chalcocyanite (CuSO4) by r2SCAN → formation energy -1.22 eV/atom [measured: formation enthalpy -771.4 kJ/mol (chalcocyanite, 298.15 K)]
monoclinic Na2UTe2O10 in C2/m by r2SCAN → magnetic moment 0.00 μB/atom
tetragonal Ca2FeAlAsO3 in P4/nmm by r2SCAN → volume 13.4 Å³/atom
rhombohedral Cs12Cr5O16F7 in R3 by r2SCAN+U → formation energy -2.34 eV/atom
MnRu4Si3 in P4/mmm by PBE → formation energy -0.54 eV/atom
GdPd6Bi in Fm-3m by r2SCAN → bulk modulus 137 GPa
cubic K3NbS4 in I-43m by r2SCAN → density 2.41 g/cm³, energy above competing phases 34 meV/atom, cohesive energy 4.03 eV/atom
monoclinic Li2MnS3 in C2/m by r2SCAN → computed band gap 0.82 eV
LaThAl2 in I-4m2 by r2SCAN → volume 28.2 Å³/atom
hexagonal Sc2ZnAl3 in P63/mmc by r2SCAN → volume 17.6 Å³/atom
trigonal CaAu8 in P-31m by r2SCAN → volume 18.3 Å³/atom
NaNbOBr4 in P1 by r2SCAN+rVV10 → density 4.03 g/cm³, energy above competing phases 26 meV/atom, cohesive energy 3.99 eV/atom